First-principles data

Fe3MnPtNi (P4mm) | SevenNet-0 (machine-learned potential) | average volume per atom 12.1 Å³/atom